Calculated properties

| crystal | symmetry | case | method | result |
|---|---|---|---|---|
| orthorhombic CdZr3N | Pmmm | lattice parameters set to MgZr3N values | r2SCAN+rVV10 | density of states within about 0.2 eV of the Fermi level 0.576 states/eV per atom |
| Ni2AlGa | P4/mmm | - | DFT (r2SCAN) | volume 11.8 Å³ per atom |